- regular As–As bond with a single additional F atom, near the Al2O3/As-terminated GaAs(001) interface, interface 1 (Al2O3 on the upper As-terminated GaAs(001) face), 1.0 Å into the GaAs: TASK (remark: one site in one model; shallow levels aren't counted; the passivant doesn't stay bonded at the defect; the defect moves or rebonds away from this site; includes a wider rearrangement of the stack) stable charge across the gap of GaAs -1 e
- Te on S's site beside a vacancy of S across the layer in free-standing monolayer 2H-WS2: r²SCAN+rVV10 (remark: not checked against measurements) formation energy when neutral (from solid Te and α-S) 4.58 eV
- Er substituting for Al at the 180° domain wall on (11-20) in wurtzite AlN, (11-20) armchair IDB, defect in the 0 charge state, 107 Å² of wall per defect, wall constrained to stay flat while moving: r²SCAN+rVV10 (remark: not checked against measurements) barrier for the wall to step through the defect (easier direction) 1.851 eV, barrier for the wall to step through the defect (harder direction) 1.851 eV, highest overall climb for the wall to pass the defect (easier direction) 2.159 eV, highest overall climb for the wall to pass the defect (harder direction) 2.159 eV, barrier for the same area of wall without the defect 2.042 eV
- the reaction SiIOH* → SiOH* + I* on Si-terminated Mo5Si3(110): harmonic transition-state theory on rev-vdW-DF2 (remark: this method missed its lab check on barriers) log10 of the forward rate constant in s⁻¹ (200 °C) 9.6, log10 of the forward rate constant in s⁻¹ (300 °C) 10.2, log10 of the forward rate constant in s⁻¹ (400 °C) 10.5, log10 of the backward rate constant in s⁻¹ (300 °C, per site at unit coverages) 4.5
- PbZrO3 (Pbam), Mn on Zr's site: r2SCAN meta-GGA distance from the Mn atom to its nearest neighbour, O (charge +3) 1.75 Å, displacement of the Mn atom from the lattice site (charge +3) 0.14 Å, distance from the Mn atom to its nearest neighbour, O (charge 0) 1.90 Å, displacement of the Mn atom from the lattice site (charge 0) 0.04 Å, distance from the Mn atom to its nearest neighbour, O (charge -1) 1.95 Å, displacement of the Mn atom from the lattice site (charge -1) 0.01 Å
- amorphous gallium-zinc oxide (1:2 Ga:Zn), O atom (neighbours Ga at 1.89 Å (which has 4 O), Zn at 1.91 Å (3 O), Zn at 2.08 Å (4 O), Zn at 2.11 Å (4 O); 2.95 Å from the defect) at an O vacancy holding one H (charge +1; as H on metal; the missing O was bonded to 1 Ga and 2 Zn; nearest metals Ga at 1.8 Å, Zn at 1.9 Å, Zn at 2.6 Å, Zn at 3.4 Å and Ga at 3.4 Å): HSE06 ΔSCF on r²SCAN geometries (remark: not checked against measurements; a learned potential made the glass; without the cell's charged background, about 0.2 eV higher per unit of positive charge) core-level O 1s binding-energy shift (relative to its element's mean in the defect-free film) 0.69 eV
- tantalum disilicide (P6_222, No. 180), unsupported nanowire of diameter 0.45 nm with its axis along [10-10], made, 9 atoms/cell, cell formula Ta3Si6: r2SCAN meta-GGA (remark: not checked against measurements; partly reconstructed from the ideal cut) excess energy over the bulk crystal (0 K) 1.761 eV/atom, excess energy per nominal surface area (0 K) 2.18 J/m²
- niobium trialuminide (I4/mmm, No. 139), D022 structure, shear on the (110) plane in the [1-10] direction, remaining stresses relaxed to zero: r2SCAN meta-GGA strain energy (at 1.4% shear strain) 0.8 meV/atom, strain energy (at 3.5% shear strain) 5.0 meV/atom, strain energy (at 7% shear strain) 19.9 meV/atom, strain energy (at 10.5% shear strain) 44.4 meV/atom, strain energy (at 14% shear strain) 77.4 meV/atom, strain energy (at 17.5% shear strain) 117.5 meV/atom
- nickel monosilicide (Pnma, No. 62), Si-site Bi (Bi_Si), chemical potentials bounded by the elemental phases or spontaneous vacancy formation, competing compounds not considered: RPBE on r²SCAN geometries (remark: not checked against measurements) solution energy (Ni-rich, Bi from bulk Bi) 1.84 eV, solution energy (Si-rich, Bi from bulk Bi) 2.77 eV
- tungsten (Im-3m, No. 229), W-site Ga impurity at the mixed dislocation (b = 1/2⟨111⟩, character angle 71°), slip vector 1/2⟨111⟩ on (110), line sense along ⟨111⟩, one defect per 8.2 Å of dislocation length: r²SCAN on PBEsol geometries (remark: this method missed its lab check) binding energy to the dislocation (positive if they attract) 0.99 eV
- reaction Ir(C2H4)(acac)* → Ir(acac)* + C2H4* on Ir(100), acac: acetylacetonate: RPBE//rev-vdW-DF2 (remark: this method puts whole depositions too far uphill) reaction energy (each species adsorbed separately) 0.18 eV
- pristine α-Al2O3(0001), C atom (bonded to 2 H and O, and to O of the surface) of intact adsorbed HCHO, areal coverage of 0.73 per square nanometer: PBEsol ΔSCF on r²SCAN+rVV10 geometries core-level C 1s binding energy (from the vacuum level of the adsorbate-free surface, calibrated to one measured line) 292.22 eV
- Si3N4/GaN stack with interfaces on the polar GaN faces, N vacancy (charge -1; 5.3 Å into the amorphous Si3N4 from the interface at the N face (000-1) of GaN; nearest its centre are Si at 1.3 Å, Si at 1.8 Å and Si at 1.9 Å) in a stack: PBEsol on HSE06 geometries (remark: atoms' shifts narrowly missed their lab check; one small model of the interface) initial-state Si 2p binding-energy shift caused by the defect (one atom 1.3 Å from the defect's centre) -1.10 eV, initial-state Si 2p binding-energy shift caused by the defect (one atom 1.8 Å from the defect's centre) -1.52 eV, initial-state Si 2p binding-energy shift caused by the defect (one atom 1.9 Å from the defect's centre) -1.18 eV, initial-state N 1s binding-energy shift caused by the defect (one atom 2.4 Å from the defect's centre) -0.65 eV, initial-state N 1s binding-energy shift caused by the defect (one atom 2.6 Å from the defect's centre, the lower in value of 2 sorts there) -0.71 eV, initial-state N 1s binding-energy shift caused by the defect (one atom 2.6 Å from the defect's centre, the higher in value of 2 sorts there) -0.21 eV
- reaction 2 Co(s) + SiH4(g) → Co2Si(s) + 2 H2(g): optB88-vdW//rev-vdW-DF2 (remark: not checked against measurements) electronic reaction energy -1.30 eV, reaction free energy with each gas at 1 bar (200 °C) -1.80 eV, reaction free energy with each gas at 1 bar (300 °C) -1.89 eV, reaction free energy with each gas at 1 bar (400 °C) -1.98 eV
- SiO2 film on Si3N4, Si dangling bond (backed by two N and one O) with As in place of the Si (charge -1; spin moment 1 μB; 0.1 Å into the amorphous Si3N4 from the interface; nearest its centre are As at 0.0 Å, N at 1.8 Å and O at 1.8 Å) in a stack: PBEsol on HSE06 geometries (remark: atoms' shifts narrowly missed their lab check; one small model of the interface) initial-state O 1s binding-energy shift caused by the defect (one atom 3.1 Å from the defect's centre, the higher in value of 2 sorts there) -0.31 eV, initial-state O 1s binding-energy shift caused by the defect (one atom 3.2 Å from the defect's centre) -0.64 eV, initial-state N 1s binding-energy shift caused by the defect (one atom 3.3 Å from the defect's centre) -0.56 eV, initial-state Si 2p binding-energy shift caused by the defect (one atom 3.3 Å from the defect's centre) -0.69 eV, initial-state Si 2p binding-energy shift caused by the defect (one atom 3.4 Å from the defect's centre, the 3rd highest in value of 3 sorts there) -1.25 eV, initial-state Si 2p binding-energy shift caused by the defect (one atom 3.4 Å from the defect's centre, the 2nd highest in value of 3 sorts there) -0.36 eV
- interstitial oxygen close to the interface of SiO2 with the (1-100) face of 4H-SiC, 4H-SiC side of interface 2, 1.8 Å deep, C_1Si_1 in the +2 state, Si_3 in the -2 state: HSE06 hybrid DFT (remark: one site in one model; one charge is only metastable; includes a wider rearrangement of the stack; the defect moves or rebonds away from this site; this method missed its lab check; includes rebonding) mass-weighted displacement ΔQ between the charge states (+2/0) 9.2 amu^½ Å